DFT results

- monoclinic Fe₆Al₂PN (space group C2/m): PET-OMat-S (machine-learned potential) (remark: without LO-TO splitting) maximum zone-center phonon frequency (no LO-TO splitting) 542 cm⁻¹
- monoclinic NaAuCl₄ (space group P2₁/c): PET-OMAD-S+D3(BJ) (machine-learned potential) (remark: without LO-TO splitting) maximum zone-center phonon frequency (no LO-TO splitting) 373 cm⁻¹
- rhombohedral GeSc₂Se₂Te₂ (space group R3̄m): PET-OMAD-S (machine-learned potential) (remark: without LO-TO splitting) maximum zone-center phonon frequency (no LO-TO splitting) 273 cm⁻¹
- RuPtRhAl (space group F-43m): rVV10 (remark: without LO-TO splitting) maximum zone-center phonon frequency (no LO-TO splitting) 244 cm⁻¹
- monoclinic C₁₀H₄Cl₄N₂O₂ (space group C2/c), at 1.5 GPa: r²SCAN+D3(BJ) (remark: without LO-TO splitting) maximum zone-center phonon frequency (no LO-TO splitting) 3197 cm⁻¹
- WCu2Al8 (space group C2/m): PET-MAD-S 1.6 (machine-learned potential) (remark: without LO-TO splitting) maximum zone-center phonon frequency (no LO-TO splitting) 391 cm⁻¹
- tetragonal BaLi₄Y₄ (space group I4/mmm): SevenNet-0 (machine-learned potential) (remark: without LO-TO splitting) maximum zone-center phonon frequency (no LO-TO splitting) 222 cm⁻¹
- monoclinic Mg₂Cd₃ZnSe₆ (space group P2/m): SevenNet-0 (machine-learned potential) (remark: without LO-TO splitting) maximum zone-center phonon frequency (no LO-TO splitting) 260 cm⁻¹
- rhombohedral PdPt₃GeSi₃ (space group R3m): PET-OMat-S (machine-learned potential) (remark: without LO-TO splitting) maximum zone-center phonon frequency (no LO-TO splitting) 303 cm⁻¹
- Ca2Au3As4 (space group P4mm): MACE-MPA-0 (machine-learned potential) (remark: without LO-TO splitting) maximum zone-center phonon frequency (no LO-TO splitting) 211 cm⁻¹
- monoclinic Mg₂ZrMoN₄ (space group P2/m): SevenNet-0 (machine-learned potential) (remark: without LO-TO splitting) maximum zone-center phonon frequency (no LO-TO splitting) 555 cm⁻¹
- monoclinic C₂H₅F₆N₂As (space group P2₁/c): r²SCAN+D4 (remark: without LO-TO splitting) maximum zone-center phonon frequency (no LO-TO splitting) 3443 cm⁻¹
- orthorhombic Rh₂Ni₇ (space group Fmmm): r2SCAN meta-GGA (remark: without LO-TO splitting) maximum zone-center phonon frequency (no LO-TO splitting) 271 cm⁻¹
- rhombohedral TiNb₃Co₇Cu (space group R3m): MACE-MPA-0 (machine-learned potential) (remark: without LO-TO splitting) maximum zone-center phonon frequency (no LO-TO splitting) 339 cm⁻¹
- tetragonal Nb₂VCr (space group P4/mmm): MACE-MPA-0 (machine-learned potential) (remark: without LO-TO splitting) maximum zone-center phonon frequency (no LO-TO splitting) 241 cm⁻¹
- tetragonal Zr₂PtNi₃Si₄ (space group P4̄m2): PET-OMat-S (machine-learned potential) (remark: without LO-TO splitting) maximum zone-center phonon frequency (no LO-TO splitting) 453 cm⁻¹
- rhombohedral Mn₂Fe₃Ni₃ (space group R3̄m): PET-OMat-S (machine-learned potential) (remark: without LO-TO splitting) maximum zone-center phonon frequency (no LO-TO splitting) 303 cm⁻¹
- tetragonal HfZrCo₂Ni₂Zn₂ (space group P4̄m2): SevenNet-l3i5 (machine-learned potential) (remark: without LO-TO splitting) maximum zone-center phonon frequency (no LO-TO splitting) 198 cm⁻¹
- cubic CrIr₇ (space group Fm3̄m): DFT (PBEsol) (remark: without LO-TO splitting) maximum zone-center phonon frequency (no LO-TO splitting) 217 cm⁻¹
- rhombohedral TcAuF₆ (space group R3̄): PET-MAD-S 1.6 (machine-learned potential) (remark: without LO-TO splitting) maximum zone-center phonon frequency (no LO-TO splitting) 575 cm⁻¹
- trigonal Si₂Se₃ (space group P3̄1m): rev-vdW-DF2 (remark: without LO-TO splitting) maximum zone-center phonon frequency (no LO-TO splitting) 521 cm⁻¹
- cubic HfPdNiGa (space group F4̄3m): MACE-MPA-0 (machine-learned potential) (remark: without LO-TO splitting) maximum zone-center phonon frequency (no LO-TO splitting) 167 cm⁻¹
- Pb5S2SeTe2 (space group R-3m): PET-MAD-S 1.6 (machine-learned potential) (remark: without LO-TO splitting) maximum zone-center phonon frequency (no LO-TO splitting) 217 cm⁻¹
- Ba2Cd2AsSbF2 (space group P4mm): PET-MAD-S 1.6 (machine-learned potential) (remark: without LO-TO splitting) maximum zone-center phonon frequency (no LO-TO splitting) 234 cm⁻¹